First-principles data

Q: What does scalar-relativistic r²SCAN give for an isolated neutral Li–Be atom pair (lowest state identified, spin-unrestricted SCF)?
A: The expectation value of S² (0.6 Å apart) is 3.75, the expectation value of S² (0.7 Å apart) is 3.75, the expectation value of S² (0.8 Å apart) is 3.75, the expectation value of S² (0.9 Å apart) is 3.75, the expectation value of S² (1 Å apart) is 3.75 and the expectation value of S² (1.1 Å apart) is 3.75.

Q: What does r2SCAN meta-GGA give for the F-O complex (off-center substitutional F at the Mo site, interstitial O) in molybdenum (Im-3m) (108-site supercell, F–O distance 2.23 Å, no shared host neighbors, F coordinated by 3 Mo and O by 5 Mo)?
A: The change in the relaxation volume on pairing is -3.6 Å³, the largest displacement of a host atom is 0.23 Å, the Bader charge of F is -0.77 e, the shortest F-Mo distance is 2.10 Å, the displacement of F off the lattice site is 1.25 Å and the Bader charge of O is -1.17 e.

Q: What does DFT (PBEsol) give for the band of the antisymmetric Si-H stretch of SiH3 bonded to Ge (4 modes per cell) at the reacting site after the step Si2H6(g) → SiH3* + SiH3* (at the two atoms of one dimer (bare Ge and bare Ge)) on H/Ge(001)-(2×1) (fully covered apart from the reacting sites) (computational cell 2.6 nm² in area) (remark: the product may have lower forms)?
A: The mean length of the stretching bonds is 1.500 Å.

Task: estimate the HSE06 on r²SCAN geometries result for an H atom (neighbours Ga at 1.64 Å (which has 3 O), Zn at 1.75 Å (3 O); nearest O at 2.87 and 2.92 Å) at an O vacancy holding one H (charge 0; as H on metal; the missing O was bonded to 1 In, 1 Ga and 1 Zn; nearest metals Zn at 1.7 Å, Ga at 1.9 Å, In at 2.8 Å, Ga at 3.2 Å and Zn at 3.7 Å) in underdense amorphous InGaZnO4 of density 4.75 g/cm³ (remark: a learned potential made the glass; it may ionize in a larger cell; this form is never the stable one in HSE06).
Answer: net s spin on the atom (in its PAW sphere) 0.005 electrons

Q: What does ωB97M-V//ωB97X-D3(BJ) give for the gas-phase dissociative ionization e⁻ + BH(OMe)2 → BH(OMe) + OCH3⁺ (rearranged) + 2 e⁻ (remark: not checked against measurements)?
A: The thermochemical threshold energy at 0 K is 13.00 eV.

Task: estimate the HSE06 (partly with r²SCAN force constants) + T-matrix and Boltzmann transport result for V on Al's site in wurtzite AlN (P63mc) (neutral, 2 unpaired electrons, 1e20 defects/cm³) (remark: the same calculation in r2SCAN missed its lab check; leaves out scattering by the defect's spin or reorientation).
Answer: mean phonon-defect scattering rate (2 THz) 0.34 ns⁻¹, mean phonon-defect scattering rate (3 THz) 2.7 ns⁻¹, mean phonon-defect scattering rate (4 THz) 23 ns⁻¹, mean phonon-defect scattering rate (6 THz) 140 ns⁻¹, mean phonon-defect scattering rate (8 THz) 64 ns⁻¹ and mean phonon-defect scattering rate (12 THz) 44 ns⁻¹

Task: estimate the PBE0-D3(BJ)/SMD//B3LYP-D4 result for the aqueous SiH(SiH3)(OH)-SiH3 + H3O⁺ reaction (acid hydrolysis of the Si–Si bond in a cluster model of silicon) (3 extra explicit H2O, [etchant] = 1 M, associative pathway) (remark: this method missed its lab check; the change with temperature is unreliable; probably too high, as the hydronium must stay beside the bond).
Answer: log10 of the Eyring rate per bond in s⁻¹ (80 °C, 1 mol/L of etchant) -11.2 and log10 of the Eyring rate per bond in s⁻¹ (160 °C, 1 mol/L of etchant) -8.7

Q: What does PBEsol on r²SCAN geometries give for vacancy-mediated Ni diffusion in tantalum carbide (Fm-3m) (Ta sublattice, paired with V_Ta, rich limits at the elemental references or the onset of spontaneous vacancy formation, other compounds not considered) (remark: the same calculation in r2SCAN missed its lab check; a lower path may be missing; diffusion in real samples may be far faster)?
A: The activation energy of diffusion with equilibrium vacancies (Ta-rich) is 7.34 eV and the activation energy of diffusion with equilibrium vacancies (C-rich) is 6.91 eV.

Task: estimate the r²SCAN+rVV10 on rescaled rev-vdW-DF2 geometries result for the Cl_Co defect 2.1 Å beneath the Al/Co-terminated (110) surface of CoAl (Cl shifts off the site during geometry optimization) (remark: the same calculation in rev-vdW-DF2 missed its lab check on pure metals; the slab may have a lower magnetic state).
Answer: substitution energy (Cl taken from gaseous HCl minus ½ H2, Co returned to ferromagnetic solid Co) 3.96 eV and segregation energy (from the like site 4.1 Å deep, negative if this site is favored) -1.54 eV

Q: What does DFT-LDA give for (Ga, Sb) co-doped rutile TiO2 with 1 Ga and 1 Sb on Ti sites in 8 formula units (minimum-energy arrangement among those tried, cell and ions relaxed to zero stress, Imm2, a ≤ b along the undistorted rutile axes, single-domain state, fixed cell, 0 K) (remark: the same calculation in r2SCAN+rVV10 missed its lab check; undoped rutile TiO2 comes out much too soft)?
A: The permittivity between fields of ±1 MV/cm (along b) is 101, the polarization induced by 1 MV/cm (along b) is 8.83 μC/cm² and the energy density stored at 1 MV/cm (along b) is 4.23 J/cm³.

Q: What does r2SCAN meta-GGA give for an O atom (bonded to 3 In; 3.92 Å from the defect) at interstitial H (charge -1; as H on metal; nearest metals In at 1.9 Å, In at 1.9 Å, In at 2.6 Å, In at 2.6 Å and In at 3.8 Å) in amorphous In2O3 (remark: such values missed their lab check; a learned potential made the glass; usually not the lowest form at this charge)?
A: The quadrupole coupling C_Q of ¹⁷O is 5.32 MHz and the field-gradient asymmetry η is 0.31.

Task: estimate the r2SCAN meta-GGA result for LiPt7 (Fm-3m) (remark: not checked against measurements).
Answer: Fermi surface area summed over both spins 56.7 Å⁻², mean Fermi velocity 5.38 ×10⁵ m/s and density of states at the Fermi level 1.16 states/(eV atom)